A random O atom in amorphous InGaZnO4 (cooled at 270 K/ps) (defect-free) was studied in LAK with a full core hole on r2SCAN geometries (remark: such values missed their lab check; a learned potential made the glass), where its site-averaged oxygen K-edge X-ray absorption onset for the 8 atoms bound to 2 indium and 1 gallium (taken at 0.25 Mb after 1 eV broadening and calibration to the experimental peak of ZnO) equals 531.73 eV, its mean O K-edge absorption onset over the 3 sites bonded to 2 In, 1 Ga and 1 Zn (cross-section threshold 0.25 Mb, 1 eV broadening, calibrated to the measured ZnO peak) equals 532.18 eV, its site-averaged oxygen K-edge X-ray absorption onset for the 3 atoms bound to 2 indium and 2 zinc (taken at 0.25 Mb after 1 eV broadening and calibration to the experimental peak of ZnO) equals 531.87 eV, its site-averaged oxygen K-edge X-ray absorption onset for the 5 atoms bound to 3 indium and 1 zinc (taken at 0.25 Mb after 1 eV broadening and calibration to the experimental peak of ZnO) equals 531.74 eV, its site-averaged oxygen K-edge X-ray absorption onset for the 5 atoms bound to 1 indium and 2 gallium (taken at 0.25 Mb after 1 eV broadening and calibration to the experimental peak of ZnO) equals 532.38 eV and its mean O K-edge absorption onset over the 6 sites bonded to 1 In, 1 Ga and 1 Zn (cross-section threshold 0.25 Mb, 1 eV broadening, calibrated to the measured ZnO peak) equals 531.90 eV.